underdense amorphous InGaZnO$_4$ of density 5.53 g/cm³, O atom (bonded to 1 In, 2 Ga and 1 Zn; 3.99 Å from the defect) at interstitial H (charge +1; as a hydroxyl; nearest metals Zn at 2.4 Å, Zn at 2.4 Å, Zn at 2.4 Å, Ga at 2.4 Å and In at 2.7 Å) by LAK on r2SCAN geometries (remark: such values missed their lab check; a learned potential made the glass) => C_Q(¹⁷O) -2.22 MHz